a Si vacancy with added 3 H near the interface of SiO2 on Si0.75Ge0.25(001) strained to Si (3.5 Å into the Si0.75Ge0.25 from interface 1) was studied in hybrid DFT (HSE06) (remark: one site in one model; a nearby site is lower; a lower state of another sort isn't counted; not checked against measurements), where its binding energy (positive if bound) relative to 3 separate atoms of interstitial H 8.3 Å into the Si0.75Ge0.25 (Fermi level at the CBM of Si0.75Ge0.25) equals 5.24 eV.